Within r²SCAN with independent particles and G0W0's gap, triclinic As8O11 (P1) is found to have an electronic contribution to the relative permittivity at the independent-particle level of 3.77, a constringence of 23.4, a polarization anisotropy of the absorption onset of 0.61 eV and an absorption coefficient at 230 nm of 28.14 per μm. hexagonal Zr3Mo2Ga3B (P63/mcm) was studied in r2SCAN meta-GGA, where its ΔEf equals -0.58 eV/atom. Within DFT (PBEsol), hexagonal Mo3Sb4Te2S6 (P-6m2) is found to have a net spin moment of 0.00 μ_B/atom. hexagonal TaVC2 (P63/mmc) was studied in r2SCAN meta-GGA, where its volumetric mass density equals 10.61 g/cc, its E_hull (compound itself excluded from the hull) equals 148 meV atom⁻¹, its E_coh per atom equals 7.46 eV/atom and its electronic density of states at the Fermi level N(EF) equals 0.39 per eV per atom. Within DD-r²SCANH with spin-orbit coupling, cubic Pb2MgTeO6 (Fm-3m) is found to have a calculated band-gap energy of 4.48 eV. Within Boltzmann equation in r²SCAN+rVV10, trigonal NdCdOBr3 (P-3m1) (temperature: 300) is found to have a direction-averaged lattice contribution to the thermal conductivity at 300 K from Boltzmann transport theory at the r2SCAN level of 3.55 W/m·K, a mean relative phonon linewidth at 300 K (BTE, r2SCAN) of 2.9 % and an off-diagonal share of the lattice thermal conductivity at 300 K from r2SCAN Boltzmann transport of 4 %. monoclinic As4OS4 (C2/c) was studied in HSE06 hybrid DFT, where its calculated band-gap energy equals 2.27 eV. Within HSE06 hybrid DFT, rhombohedral Cs2Na2BaSb2 (R-3m) is found to have a calculated band-gap energy of 1.39 eV.